| formula | space group | theory | average bond length from Co to its 6 closest atoms [Å] |
|---|---|---|---|
| Ba2CoNiGa4 | P-1, no. 2 | r2SCAN | 2.456 |